Computed values

| crystal | symmetry | system | lab value | theory | result |
|---|---|---|---|---|---|
| LiAgB2Se4 | I-4 | at the lattice parameters of LiAgB2S4 | - | MACE-MPA-0 (machine-learned potential) | frequency of the lowest Γ-point optical mode (negative values denote imaginary frequencies) 51.29 1/cm |
| FeB (iron monoboride) | Cmcm | sheared by +2.25% between the [100] and [001] axes | unstrained FeB (FeB type, Pnma): saturation moment per atom 0.56 μB (bulk magnetic measurements) | PBEsol | net magnetization 0.56 μB/atom |
| MnRhPtGa | F-43m | - | - | rSCAN | net magnetization 1.24 μB/atom |
| BiAlSe3 | R3m | - | - | rVV10 | elastic stiffness constant C13 19.91 GPa; elastic stiffness constant C33 45.56 GPa; elastic stiffness constant C44 10.13 GPa; Poisson's ratio (Voigt–Reuss–Hill average) 0.377 |